Compound; Space group; Case; Method; Remark; Result
Cu1 Nb13 O33(001) slab; C2/m; terminated by a half layer of NbO, with O beneath; r2SCAN; -; "outer atoms move out from slab middle (Nb) -0.18 Å; outer atoms move out from slab middle (O) 0.36 Å"
Ga1 P1 S3 Se1; P1; H at an interstitial site, at the chemical potential limit most favorable to the defect; r²SCAN with HSE06 band edges; further charges may be stable; formation energy with Fermi level in mid gap 1.58 eV